Calculated properties

low-cristobalite SiO2(101) (single-silanol coverage: 4.9 nm⁻²), band of the Si-O stretch of OH bonded to Si (mixed with the rock of CH3 bonded to C; motion of the slab's own bonds; the higher in wavenumber of 2 such; 2 modes per cell) at the reacting site after the step O-SiMe3* + ZnEt2 → O-ZnEt* + SiMe3Et (earlier: SiMe3(NMe2) binds at O-H and loses NMe2 as HNMe2), 1.6 nm² cell
functional: DFT-PBEsol
remark: the product may have lower forms
average length of the stretching bonds: 1.636 angstrom